Simulation summary

At the DFT-PBEsol level, a neutral Ti-on-Fe antisite defect (Ti_Fe) in Ti2FeIr in Fm-3m, No. 225 (32 atoms per supercell) shows a DOS within ~0.4 eV of EF of 0.724 states/eV per atom, a spin polarisation near the Fermi level of 28.01 %, a net spin magnetisation per cell of 3.383 μ_B and a largest local spin magnetic moment μ_spin of 0.934 μ_B.
According to rMS-RPBEl, a (110) slab of Sc3AgIn2 in P4/mmm, No. 123 (slab thickness = 4.7 Å) (remark: doubtful: it includes the strain energy of another functional's geometry) has a surface formation energy of 1.06 J m-2.
At the r2SCAN+rVV10 level, the (11-20) surface of Co5Pd3 in R3m (3.9 Å film) (remark: doubtful: it includes the strain energy of another functional's geometry) shows a surface formation energy of 2.30 J m-2.
According to DFT-PBEsol, a neutral Te vacancy defect (Vac_Te) (3-fold site) in Hf3PTe3 in P2_1/m, No. 11 (28-site supercell, all Δμ = 0 relative to the elemental phases) has a defect formation energy of 2.88 eV.
At the HSE12 level, a neutral Sn vacancy defect (Vac_Sn) (7-fold site) in Co3Sn7 in Im-3m, No. 229 (40 atoms per supercell) shows a DOS within ~0.4 eV of EF of 0.309 states/eV per atom.
According to DFT-HSE06, a (110) slab of PtNi5 in P4/mmm, No. 123 (slab thickness = 7.3 Å) (remark: doubtful: the run may have ended in a false, metastable or unconverged electronic or spin state) has a DOS within ~0.2 eV of EF of 0.206 states/eV per atom, a spin polarisation near the Fermi level of 6.09 % and a largest local spin magnetic moment μ_spin of 1.340 μ_B.
According to DFT-PBEsol, RhCo3Al4 in P4/mmm has a DOS within ~0.4 eV of EF of 0.455 states/eV per atom.
According to MS0, RuCo2Cu in R3m, No. 160 (remark: doubtful: it includes the strain energy of another functional's geometry) has a formation energy of 0.07 eV/atom.
According to DFT-r2SCAN, In3S4 in P-1, No. 2 has a unit cell dimension a of 3.841 Å, a b-axis length of 6.546 Å and a unit cell dimension c of 7.274 Å.
At the DFT-HSE06 level, a neutral Nb vacancy defect (Vac_Nb) (site 2 of 2) in TiNb in I4/mmm, No. 139 (supercell of 32 atoms, under titanium-rich conditions) (remark: doubtful: it includes the strain energy of another functional's geometry) shows a defect formation energy of 2.14 eV.
At the OFR2 level, Sr4Zn2AlSi5 in P-6m2, No. 187 shows a DOS within ~0.4 eV of EF of 0.382 states/eV per atom.
At the vdW-DF2 level, Ru7B3 in P6_3mc, No. 186 shows a DOS within ~0.4 eV of EF of 0.874 states/eV per atom.